First-principles data

Formula	System	Functional	Remark	Result
amorphous SiO2 with 4.1 OH per nm²	reaction OH* + AcOH → OAc* + H2O (AcOH = acetic acid), 1.45 nm² cell, gas at 10 Pa	transition-state theory on rev-vdW-DF2//r²SCAN+rVV10	this method missed its lab check on sticking probabilities; one patch of a glass that a learned potential made; the slab has a lower form	log10 of the net rate per site in s⁻¹, ignoring competing reactions (150 °C) -1.7; log10 of the net rate per site in s⁻¹, ignoring competing reactions (250 °C) -1.6; log10 of the net rate per site in s⁻¹, ignoring competing reactions (350 °C) -1.6; log10 of the net rate per site in s⁻¹, ignoring competing reactions (450 °C) -1.5
bare tungsten(110)	reaction CHO2* → H* + CO2 at a full inhibitor layer of HCOOH (bound by HCOOH → CHO2* + ½ H2; 7.4 per nm²), 1.48 nm² periodic slab model	transition-state theory on rev-vdW-DF2//r²SCAN+rVV10	r2SCAN+rVV10 missed its lab check on layers' densities and losses; a higher saddle may lie on the way; the loss may only thin the layer	log10 of the net rate per site in s⁻¹, ignoring competing reactions (150 °C) -2.9; log10 of the net rate per site in s⁻¹, ignoring competing reactions (250 °C) 0.3; log10 of the net rate per site in s⁻¹, ignoring competing reactions (350 °C) 2.5; log10 of the net rate per site in s⁻¹, ignoring competing reactions (450 °C) 4.1
bare ruthenium(0001)	reaction Ru(tmm)(CO)3 → Ru(tmm)(CO)2* + CO* (Ru(tmm)(CO)3 = tricarbonyl(trimethylenemethane)ruthenium) at a full inhibitor layer of hexanethiol (bound by HexSH → C6H13S* + ½ H2; 5.7 per nm²), supercell area 1.57 nm², p_gas = 10 Pa	transition-state theory on optB88-vdW//r²SCAN+rVV10	not checked against measurements; a higher saddle may lie on the way; a spectator ligand has slipped on or left its metal; the inhibitors move aside, over an unknown barrier; the product can fall back, so it assumes a further step that takes 1 s; with estimated vibrations	log10 of the net rate per site in s⁻¹, ignoring competing reactions (150 °C) -33.2; log10 of the net rate per site in s⁻¹, ignoring competing reactions (250 °C) -29.6; log10 of the net rate per site in s⁻¹, ignoring competing reactions (350 °C) -27.1
amorphous Si3N4 with 4.3 NH2 and 4.3 NH per nm²	reaction N-H* + MoOF4 → N-MoOF3* + HF, 1.16 nm² cell, gas at 10 Pa	transition-state theory on r²SCAN+rVV10	this method missed its lab check on sticking probabilities; an electron probably moves on adsorption; its edge-sharing tetrahedra may be unusually reactive; one patch of a glass that a learned potential made; the slab has a lower form; with estimated vibrations	log10 of the net rate per site in s⁻¹, ignoring competing reactions (150 °C) 3.3; log10 of the net rate per site in s⁻¹, ignoring competing reactions (250 °C) 4.2; log10 of the net rate per site in s⁻¹, ignoring competing reactions (350 °C) 4.2; log10 of the net rate per site in s⁻¹, ignoring competing reactions (450 °C) 4.1